{"compound": "m-hafnium(IV) oxide", "system": "O-site vacancy neighboring a substitutional La impurity at the Hf site, charge 0, spin 1/2, on the O site with 3 Hf at a mean 2.08 Å, about C1 symmetry, nucleus: Hf with 7 O at 2.03 to 2.26 Å, 3.52 Å from the atom with the most spin", "method": "hybrid DFT (HSE06)", "remark": "hardly checked against measurements for such a metal; the orbital term is left out, and may be large; the isotropic part lacks core polarization", "hafnium-177 hyperfine interaction tensor eigenvalue closest to zero [MHz]": 13.0, "intermediate-magnitude principal value of the ¹⁷⁷Hf hyperfine tensor [MHz]": 13.5, "principal component of A(¹⁷⁷Hf) with the largest absolute value [MHz]": 15.2}